First-principles data

With r²SCAN, we obtain for Li12As2BiP in Imm2 (-2.4% uniaxial strain along [010]) a maximum first-shell Bi–neighbour separation r_max of 2.928 Å and a mean transverse strain ε_trans of 0.076 %. With HSE06, we obtain for BiLaRb2S4 in P2/m (at 2 GPa) a maximum first-shell Bi–neighbour separation r_max of 2.842 Å and a volume strain ε_V of -4.347 %. Calculations on Bi2SbSc6Te3 in C2/m (-3% biaxial strain in the (001) plane) with r²SCAN yield a maximum first-shell Bi–neighbour separation r_max of 2.936 Å and a perpendicular strain ε_⊥ along the (001) normal of 3.082 %. With r²SCAN+rVV10, we obtain for As2BiInSe2Te4 in Pm (+1.5% biaxial strain in the (001) plane) a maximum first-shell Bi–neighbour separation r_max of 3.233 Å and a perpendicular strain ε_⊥ along the (001) normal of -1.684 %. Calculations on Bi2SbZr3 in Cmcm (-3% uniaxial strain along [010]) with r²SCAN yield a maximum first-shell Bi–neighbour separation r_max of 3.304 Å and a mean transverse strain ε_trans of 0.703 %. With HSE06+D3, we obtain for GaBiS in C2/m (-0.5% biaxial strain in the (100) plane) a maximum first-shell Bi–neighbour separation r_max of 2.969 Å and a perpendicular strain ε_⊥ along the (100) normal of 0.414 %. Calculations on BiNbO4 in Cmc21 (+2% uniaxial strain along [100]) with HSE06 yield a maximum first-shell Bi–neighbour separation r_max of 2.765 Å and a mean transverse strain ε_trans of -0.844 %. With PBEsol, we obtain for BiCa2Sb3Sn4 in Pm (at 8 GPa) a maximum first-shell Bi–neighbour separation r_max of 3.491 Å and a volume strain ε_V of -11.84 %. With HSE06, we obtain for AsBa2Bi2Ca2PZn2 in Cm (at 3 GPa) a maximum first-shell Bi–neighbour separation r_max of 2.740 Å and a volume strain ε_V of -6.161 %. With HSE06+D3, we obtain for Bi4SSeTe4 in P2/m (-1.5% uniaxial strain along [010]) a maximum first-shell Bi–neighbour separation r_max of 3.062 Å and a mean transverse strain ε_trans of 0.514 %. With PBEsol, we obtain for bismuth-IV (+4.5% uniaxial strain along [001]) a maximum first-shell Bi–neighbour separation r_max of 3.636 Å and a mean transverse strain ε_trans of -1.592 %. Calculations on monoclinic barium bismuthate in C2/m (+4.5% uniaxial strain along [001]) with r²SCAN yield a maximum first-shell Bi–neighbour separation r_max of 2.341 Å and a mean transverse strain ε_trans of -1.320 %. With r²SCAN+D3(BJ), we obtain for bismuth disulfide in C2/m (+0.8% uniaxial strain along [001]) a maximum first-shell Bi–neighbour separation r_max of 3.422 Å and a mean transverse strain ε_trans of -0.110 %.